crystal, space group, case, functional, H–N bond length at the defect [angstrom], Li–H bond length at the defect [angstrom]
wurtzite GaN, P63mc, "Li on Ga's site next to interstitial H, charge -1, C3v symmetry", PBEsol at r²SCAN's lattice, 1.026, 1.823